Calculated properties

Compound  Symmetry  Case  Method  Lowest optical phonon at the zone centre (negative if imaginary) [cm⁻¹]
ordered Ta0.75Nb0.25Te2  R-3m, no. 166  -  r²SCAN+D3(BJ)  67.75
AuCuGeSe4Zn  I-4, no. 82  fixed CuAuZnGeS4 cell  r2SCAN  -36.08